DFT results

## Sr2IrZn (R3m)
r²SCAN+rVV10 results
reflection dip wavelength λ_dip: 530 nm
R at the reflectance dip: 42 %

## Y2Fe3Al9 (Cmcm)
r²SCAN results
max. atomic-sphere spin moment ms: 2.12 μ_B
energy difference E_non-AM − EAM between the most stable non-altermagnetic and altermagnetic orders: -13 meV per magnetic atom